First-principles data

a free-standing (101) film of 3 cation layers cut from tetragonal (P42/nmc) Hf0.5Zr0.5O2, indexed on a 3.6 × 3.6 × 5.2 Å cell, Hf and Zr in alternate planes, with 4 × (O replaced by 2 F) on each face per 45 Å² cell
functional: LDA on r2SCAN+rVV10 geometries
remark: not checked against measurements; it may have no barrier to the lower form; only metastable
surface energy per unit area (mean of both faces, relative to the crystal and free HF and H2O at 0 K): -0.85 J/m²
E_form referenced to monoclinic P21/c bulk and free molecular HF and H₂O at 0 K: -315.7 meV per cation
absolute electrostatic potential energy difference between the vacuum regions on either side of the slab: 0.05 eV